| crystal | case | theory | remark | result |
|---|---|---|---|---|
| gaseous SbO2F | name: fluorodioxoantimony | binary-encounter-Bethe (BEB) theory on Hartree-Fock orbitals with an ωB97M-V threshold | this method missed its lab check | maximum total ionisation cross section by electron impact 6.79 Å² |
| gaseous Nb(SH)2 | name: bis(sulfanyl)niobium | binary-encounter-Bethe (BEB) theory on G0W0 levels//ωB97X-D3(BJ) | not checked against measurements | maximum total ionisation cross section by electron impact 15.1 Å²; E(σ_max) for electron-impact ionization 59 eV |
| gaseous SiO(OH) | name: hydroxooxosilicon | binary-encounter-Bethe (BEB) theory on G0W0 levels//ωB97X-D3(BJ) | this method missed its lab check | maximum total ionisation cross section by electron impact 6.51 Å² |
| gaseous Mo(CO)(PF3) | name: carbonyl(trifluorophosphine)molybdenum | binary-encounter-Bethe (BEB) theory on G0W0 levels//ωB97X-D3(BJ) | not checked against measurements; a ground state's spin is unsure | maximum total ionisation cross section by electron impact 16.4 Å²; E(σ_max) for electron-impact ionization 84 eV |